| compound | system | theory | remark | WF after adsorption [eV] |
|---|---|---|---|---|
| bare Ru(0001) | intact adsorbed HCOOH, coverage 0.99 per nm² | r²SCAN on r²SCAN+rVV10 geometries | at best metastable, as a reacted form is lower | 4.41 |
| Ir(111)-(2×2)-O (θ = 1/4, fcc sites) | intact adsorbed EtOH, adsorbed at an areal density of 0.98/nm² | r²SCAN on r²SCAN+rVV10 geometries | - | 4.79 |
| bare Mo(110) slab | adsorbed product of the step InMe3 → InMe2* + Me*, adsorbed at an areal density of 0.89/nm² | r²SCAN on r²SCAN+rVV10 geometries | the product may have lower forms | 4.07 |
| clean TiN(100) surface | intact adsorbed BuSH, adsorbed at an areal density of 0.86/nm² | r²SCAN on r²SCAN+rVV10 geometries | - | 2.25 |